[r2SCAN] AlInO7Zn4 in P63/mmc, hexagonal, uniaxial strain ∥ [1-100]: -0.8%: average strain perpendicular to the loading direction = 0.268 %
[r2SCAN] Pt3CuGe6 in R-3m, +3% uniaxial strain along [0001]: average strain perpendicular to the loading direction = -0.987 %
[r2SCAN] In3Ni2 in P-3m1, trigonal, uniaxial strain ∥ [11-20]: +1.5%: average strain perpendicular to the loading direction = -0.427 %
[r2SCAN] YbPt5 in P6/mmm, +0.8% uniaxial strain along [0001]: average strain perpendicular to the loading direction = -0.242 %
[r²SCAN+D3(BJ)] Pt2S2Se4Sn in P3m1, trigonal, uniaxial strain ∥ [0001]: +1.5%: average strain perpendicular to the loading direction = -0.156 %
[HSE06] Sn3Ge2SiN8 in R3m, +0.5% uniaxial strain along [1-100]: average strain perpendicular to the loading direction = -0.105 %
[HSE06+D3] S in P3221, +0.5% uniaxial strain along [0001]: average strain perpendicular to the loading direction = -0.111 %
[r2SCAN] ScNb3C2P2 in P3m1, +1% uniaxial strain along [1-100]: average strain perpendicular to the loading direction = -0.246 %
[r2SCAN] InMgSbSn in P4mm, tetragonal, uniaxial strain ∥ [001]: -1.5%: average strain perpendicular to the loading direction = 0.472 %
[HSE06] Mg2N4SiSn in I-42m, tetragonal, uniaxial strain ∥ [001]: +1%: average strain perpendicular to the loading direction = -0.305 %
[r2SCAN] AgGa3PdRhY3 in P-6, hexagonal, uniaxial strain ∥ [11-20]: -0.75%: average strain perpendicular to the loading direction = 0.322 %
[r2SCAN] Mg2NiAl in P63/mmc, +1.5% uniaxial strain along [1-100]: average strain perpendicular to the loading direction = -0.506 %
[HSE06] Ge3Se2SnTe2 in P4mm, tetragonal, uniaxial strain ∥ [110]: -1.6%: average strain perpendicular to the loading direction = 0.071 %
[HSE06] Ac2HfN2S2 in I4/mmm, tetragonal, uniaxial strain ∥ [001]: +1.5%: average strain perpendicular to the loading direction = -0.173 %
[PBEsol] Ni2P2U in I4/mmm, tetragonal, uniaxial strain ∥ [110]: +1.5%: average strain perpendicular to the loading direction = -0.499 %
[HSE06] scheelite-type O4PbW, uniaxial strain ∥ [001]: +1%: average strain perpendicular to the loading direction = -0.281 %